DFT results

[r²SCAN] SnO₂ (space group P42/mnm) with 1.04% of the O atoms replaced by S (5.7×10²⁰ cm⁻³), periodic array of neutral dopants, at the undoped r2SCAN lattice, site symmetry m (remark: not checked against measurements; another form is close in energy, and other methods may prefer it): mean nearest-neighbor distance of S = 2.330 Å, shortest nearest-neighbor distance of S = 2.306 Å, longest nearest-neighbor distance of S = 2.342 Å, displacement of S from the lattice site = 0.43 Å, mean nearest-neighbor distance of the replaced atom in the undoped host = 2.064 Å, mean linear lattice strain if the cell were freed = 0.249 %